We ran PBEsol+D3 on a sheet of InSb3Te6 (remark: doubtful: it includes the strain energy of another functional's geometry) and found that its energy of formation is -0.07 eV per atom.
We ran WC on MgZnSe2 [R3m] (remark: doubtful: it includes the strain energy of another functional's geometry) and found that its energy of formation is -0.93 eV per atom.
When SrHfO3 [P4/mbm] is calculated with SCAN (remark: doubtful: it includes the strain energy of another functional's geometry), the energy of formation is -3.74 eV per atom. In experiments on SrHfO3 (monoclinic), the formation enthalpy is -1827 kJ/mol, or -3.787 eV/atom.
We ran r²SCAN+rVV10 on CdSnO2 [P4/nmm] and found that its energy of formation is -1.18 eV per atom.
We ran r2SCAN on GePS3 [Pc] (remark: doubtful: it includes the strain energy of another functional's geometry) and found that its energy of formation is -0.31 eV per atom.
We ran PBEsol on Sn3Si [P3m1] and found that its energy of formation is 0.15 eV per atom.
We ran LDA on Cs2Cd3N2S [P6/mmm] and found that its energy of formation is 0.14 eV per atom.
We ran r2SCAN on PbZrO3 [P4mm] (remark: doubtful: it includes the strain energy of another functional's geometry) and found that its energy of formation is -2.78 eV per atom.
When SnZn4S5 [I-4m2] is calculated with PBEsol (remark: doubtful: it includes the strain energy of another functional's geometry), the energy of formation is -0.66 eV per atom.
We ran PBE+D4 on 2H-SiC (initial structure: wurtzite) (remark: doubtful: it includes the strain energy of another functional's geometry) and found that its energy of formation is -0.32 eV per atom. Experimentally, SiC (β, cubic, F-43m) has a formation enthalpy of -0.338 eV/atom (298 K).
When SnSi4C5 [I-4m2] is calculated with PET-OMat-S (machine-learned potential), the energy of formation is 0.01 eV per atom.
When NbTiWSi6 [P2] is calculated with optB88-vdW, the energy of formation is -0.31 eV per atom.
When BiSbTe3 [C2/m] is calculated with MACE-MPA-0 (machine-learned potential) (remark: doubtful: it includes the strain energy of another functional's geometry), the energy of formation is -0.12 eV per atom.
When Sn3S2Se [P-3m1] is calculated with PET-OMAD-S (machine-learned potential), the energy of formation is -0.45 eV per atom.
We ran MACE-MPA-0 (machine-learned potential) on InGaSc2N4 [Pm] and found that its energy of formation is -0.94 eV per atom.
When HfTi4V2N7 [R3m] is calculated with rVV10 (remark: doubtful: it includes the strain energy of another functional's geometry), the energy of formation is -1.53 eV per atom.
When MgGeO2 [C2/m] is calculated with LDA (remark: doubtful: it relaxed to a cell whose proportions differ from the given one's by over 8%), the energy of formation is -1.98 eV per atom.
When Sr3CdPtO6 [R-3c] is calculated with PBE, the energy of formation is -1.98 eV per atom.
When CsAuO2 [P6_3/mmc] is calculated with r²SCAN+D4 (remark: doubtful: it includes the strain energy of another functional's geometry), the energy of formation is -0.47 eV per atom.
When As5SbSe2Te7 [P3m1] is calculated with r²SCAN+rVV10, the energy of formation is -0.02 eV per atom.
When SnGeTe2 [Cm] is calculated with revPBE, the energy of formation is -0.19 eV per atom.
We ran PBE on Mo6SnAs [Pm-3] and found that its energy of formation is 0.04 eV per atom.
When HfW2TiSi8 [Amm2] is calculated with MACE-MPA-0 (machine-learned potential) (remark: doubtful: it relaxed to a cell whose proportions differ from the given one's by over 8%), the energy of formation is -0.25 eV per atom.
We ran revTPSS on MgCdS2 [P4/mmm] (remark: doubtful: it includes the strain energy of another functional's geometry) and found that its energy of formation is -1.02 eV per atom.